zinc-blende GeC [F-43m, cubic]
functional: WC
E_form: 0.37 eV per atom

Co3 Dy2 Ge4 Ni1 [P-4m2, tetragonal]
functional: PBE
E_form: -0.62 eV per atom

Ag3 Bi1 O3 [R3c, rhombohedral]
functional: MACE-MPA-0 (machine-learned potential)
E_form: -0.53 eV per atom

As2 Se3, two-dimensional (2D) nanosheet
functional: PBE+D3
remark: doubtful: it includes the strain energy of another functional's geometry
E_form: 0.07 eV per atom

Ga1 In1 N1 Sb1 [P3m1, trigonal]
functional: revTPSS
remark: doubtful: it includes the strain energy of another functional's geometry
E_form: 0.16 eV per atom

ordered Ta1.5Nb0.5O5 [P4mm, tetragonal]
functional: PW91
remark: doubtful: it includes the strain energy of another functional's geometry
E_form: -2.73 eV per atom

As2 Ni4 Zr1 [P42/mnm, tetragonal]
functional: PBE
E_form: -0.55 eV per atom

Ge1 Mg1 N2 [R3m, rhombohedral]
functional: PET-OMAD-S (machine-learned potential)
E_form: -0.49 eV per atom